Computed values

ZnMg$_2$P$_2$ (P3m1, trigonal) by LAK -> theoretical least direct gap 2.34 eV
GaFe$_3$O$_4$F$_4$ (P1, triclinic) by r²SCAN+U -> theoretical least direct gap 2.91 eV
NbNF$_2$ (P2$_1$/c, monoclinic) by r²SCAN+rVV10 -> theoretical least direct gap 2.33 eV
spinel Cr$_2$CdS$_4$ (Fd$\bar{3}$m, cubic) by HSE06 -> theoretical least direct gap 2.14 eV